Computed values

## ThCr2Si2-type BaRu2As2 [I4/mmm], (101) surface, 11.8 Å film
PBEsol results
surface energy: 1.43 J/m²

## orthorhombic Ti-Cu compound TiCu₂ [Cmcm, orthorhombic], (100)-oriented surface, 3.9 Å slab
EAM (force field) results
remark: doubtful
surface energy: 1.62 J/m²

## rhombohedral lanthanum scandium selenide LaScSe₂ [R3̄m, rhombohedral], (112̄0)-oriented surface, 15.9 Å slab
PBEsol results
surface energy: 0.95 J/m²

## monoclinic C1 S2 Se3 Y6 [C2/m, monoclinic], (010)-oriented surface, 5.8 Å slab
LDA results
remark: doubtful: it includes the strain energy of another functional's geometry
surface energy: 1.19 J/m²

## rhombohedral Pd-Cu-In compound Pd₂CuIn₄ [R3̄m, rhombohedral], (101̄1)-oriented surface, 3.6 Å slab
r2SCAN+SOC results
remark: doubtful: it includes the strain energy of another functional's geometry
surface energy: 0.76 J/m²

## tetragonal Pd-Au-Cu compound Pd₂AuCu₃ [P4/mmm, tetragonal], (110)-oriented surface, 6.4 Å slab
PBEsol results
surface energy: 1.58 J/m²

## rhombohedral As1 Sc2 Se1 [R3̄m, rhombohedral], (112̄0)-oriented surface, 7.6 Å slab
HISS results
remark: doubtful: it includes the strain energy of another functional's geometry
surface energy: 1.26 J/m²

## monoclinic Zr-Ga-Al compound Zr₃Ga₃Al [C2/m, monoclinic], (100)-oriented surface, 9.7 Å slab
HSE06 results
remark: doubtful: it includes the strain energy of another functional's geometry
surface energy: 1.71 J/m²

## tetragonal barium ruthenium iridium germanide BaRuIrGe₂ [I4̄m2, tetragonal], (100)-oriented surface, 17.1 Å slab
BLYP results
remark: doubtful: it includes the strain energy of another functional's geometry
surface energy: 0.94 J/m²

## monoclinic barium indium arsenide Ba₃In₂As₄ [C2/m, monoclinic], (010)-oriented surface, 8.8 Å slab
PBEsol results
surface energy: 0.63 J/m²

## tetragonal C2 N1 Ti6 [P4₂/mnm, tetragonal], (100)-oriented surface, 7.4 Å slab
r2SCAN results
surface energy: 2.89 J/m²

## tetragonal calcium tin sulfide CaSn₂S₃ [I4/mmm, tetragonal], (110)-oriented surface, 11.4 Å slab
LDA results
remark: doubtful: it includes the strain energy of another functional's geometry
surface energy: 0.30 J/m²